First-principles data

When the (110) surface of TaPt2 (Immm) (11.4 Å film) is calculated with DFT (r2SCAN), the mean NN distance is 2.678 Å, the slab thickness between the outermost nuclei is 9.386 Å and the minimum interatomic distance is 2.660 Å.

We ran DFT (r2SCAN) on the (001) surface of Y3Pt (Pnma) (6.4 Å film) and found that its mean NN distance is 2.735 Å, its slab thickness between the outermost nuclei is 4.495 Å and its minimum interatomic distance is 2.710 Å.

When the (11-20) surface of Sc4ZnC2Bi (P-6m2) (8.4 Å film) is calculated with DFT (r2SCAN), the mean NN distance is 2.322 Å, the slab thickness between the outermost nuclei is 7.028 Å and the minimum interatomic distance is 2.133 Å.

We ran hybrid DFT (HSE06) on the (100) surface of Cs4RhO4 (I4/m) (8.6 Å film) (remark: not the ground state) and found that its mean NN distance is 2.318 Å, its slab thickness between the outermost nuclei is 8.099 Å and its minimum interatomic distance is 1.875 Å.

We ran DFT (PBEsol) on a film with its surfaces parallel to the (110) planes of Pd2Au8Ag (about 8 Å thick (on the ordered crystal's own axes), with Cu for the outermost Au) and found that its mean NN distance is 2.680 Å, its distance between the outermost atomic planes is 6.590 Å and its minimum distance d_min from a substitution site to any atom in the rest of the slab is 2.519 Å.

We ran DFT (r2SCAN) on the (100) surface of Ag5Sn (C2/m) (9.5 Å film) and found that its mean NN distance is 2.918 Å, its slab thickness between the outermost nuclei is 7.425 Å and its minimum interatomic distance is 2.898 Å.

When the (010) surface of InAlTe3 (Cc) (6.4 Å film) is calculated with hybrid DFT (HSE06), the mean NN distance is 2.591 Å, the slab thickness between the outermost nuclei is 4.756 Å and the minimum interatomic distance is 2.521 Å.

We ran DFT (r2SCAN) on the (100) surface of Ca2Pt2Sn (Immm) (4.4 Å film) and found that its mean NN distance is 2.712 Å, its slab thickness between the outermost nuclei is 3.362 Å and its minimum interatomic distance is 2.583 Å.

We ran DFT (PBEsol) on a (311) film of YbAl3 (about 8 Å thick, with In for the outermost Al) and found that its mean NN distance is 2.850 Å, its distance between the outermost atomic planes is 6.971 Å and its minimum distance d_min from a substitution site to any atom in the rest of the slab is 2.816 Å.

We ran DFT (r2SCAN) on the (101) surface of Nb2Pt (I4/mcm) (8.0 Å film) and found that its mean NN distance is 2.627 Å, its slab thickness between the outermost nuclei is 6.437 Å and its minimum interatomic distance is 2.557 Å.

We ran DFT (r2SCAN) on the (100) surface of ScNbSi (I4/mmm) (3.8 Å film) and found that its mean NN distance is 2.627 Å, its slab thickness between the outermost nuclei is 2.241 Å and its minimum interatomic distance is 2.602 Å.

When the (100) surface of Mg2ZrRh (I4/mmm) (6.4 Å film) is calculated with DFT (r2SCAN), the mean NN distance is 2.764 Å, the slab thickness between the outermost nuclei is 4.869 Å and the minimum interatomic distance is 2.610 Å.